When an isolated slab with 3 metal-atom layers built from bulk non-polar Pbcn HfO2 in the (110) orientation (indexed with a = 4.9 Å, b = 5.7 Å, c = 5.2 Å, no adsorbates) is calculated with r²SCAN+rVV10 (remark: the same calculation in HSE06 missed its lab check; the k-mesh can miss a band edge), the IE from the bulk valence band edge (two-face mean) is 7.09 eV. We ran one-shot HSE06 on r²SCAN+rVV10 orbitals and geometries on a free-standing (101) film of 7 cation layers cut from non-polar orthorhombic (Pbcn) ZrO2 (indexed on a 5.0 × 5.6 × 5.2 Å cell, bare) (remark: not checked against measurements; the Pbcn crystal isn't quite a minimum; the k-mesh can miss a band edge) and found that its ionization energy (IE) on the side with the higher vacuum energy is 7.28 eV, its E_vac − E_VBM at the surface with the lower E_vac is 6.68 eV, its E_vac − E_CBM at the surface with the higher vacuum level is 2.38 eV, its depth of the conduction band minimum below the lower of the two surface vacuum levels is 1.78 eV and its calculated VBM–CBM gap (counting any surface states) is 4.9 eV. We ran r²SCAN+rVV10 on a freestanding Hf0.5Zr0.5O2 membrane with (001) faces and 4 cation layers, derived from the polar oIII polymorph (Pca2_1) (H2O coverage of 2 per 26 Å² on each side, polar axis along [001], Hf and Zr on alternating planes, faces identified by the as-cut polarization) (remark: not checked against measurements; the film left that phase as it relaxed, and what it became depends on the search; sensitive to the arrangement of H; the k-mesh can miss a band edge) and found that its ionization potential of the positively poled surface is 5.08 eV, its ionisation energy I of the surface with negative bound charge is 5.07 eV, its electron affinity χ of the positively poled surface is 0.65 eV, its electron affinity (EA) on the face with negative polarisation charge is 0.65 eV and its calculated VBM–CBM gap (counting any surface states) is 4.4 eV. We ran one-shot HSE06 on r²SCAN+rVV10 orbitals and geometries on a substrate-free TiO2 film (tetragonal rutile, P42/mnm) with (101) orientation and 6 layers of cations (2×1 slab, coverage of 1 NH3 per 50 Å² on each face) (remark: this method missed its lab check; sensitive to the arrangement of H; the k-mesh can miss a band edge) and found that its IE from the bulk valence band edge (two-face mean) is 6.29 eV. When a substrate-free GeO2 film (tetragonal rutile, P42/mnm) with (110) orientation and 4 layers of cations (2×1 slab, coverage of 1 NH3 per 36 Å² on each face) is calculated with r²SCAN+rVV10 (remark: the same calculation in HSE06 missed its lab check; sensitive to the arrangement of H; the k-mesh can miss a band edge), the IE from the bulk valence band edge (two-face mean) is 5.88 eV.